monoclinic silver cadmium antimonide AgCd₈Sb₁₅ (C2, monoclinic) / r2SCAN+rVV10 / density 6.32 g/cc / ΔE vs. competing phases 84 meV per atom / atomisation energy per atom 2.28 eV/atom
NaV2O5 (Pmmn) / r2SCAN+U / magnetic moment 0.00 Bohr magnetons per atom
monoclinic copper molybdenum oxide Cu₂MoO₅ (C2/m, monoclinic) / HSE / calculated minimum vertical gap between the valence and conduction bands 3.16 eV
triclinic Ag₁₆Hg₈PtGe₇O₃₂ (P1, triclinic) / HSE / calculated energy gap 1.21 eV
tetragonal Ga₂AsSe (P4/mmm, tetragonal) / r²SCAN / density 6.25 g/cc / ΔE vs. competing phases 313 meV per atom / atomisation energy per atom 3.03 eV/atom / D(EF) 0.22 per eV per atom
orthorhombic Zn₂SnGeN₄ (Pmn2₁, orthorhombic) / the study of doping limits (r2SCAN, against HSE06's band edges) / n-type doping limit (E_CBM − EF) -0.32 eV / p-type doping limit relative to the valence band maximum 0.74 eV / higher of the two doping limits, each measured into the gap from its band edge 0.74 eV
monoclinic Nb₁₅C₈Sb (Cm, monoclinic) / r²SCAN / shear modulus G 103 GPa / Young's modulus 265 GPa
orthorhombic CdSiN₂(100) (Pna2₁, orthorhombic) / r²SCAN / ionisation energy 5.21 eV